Compound	Space group	Functional	Volume per atom [Å^3/atom]
Y2SbS	Pnma	PBEsol	25.3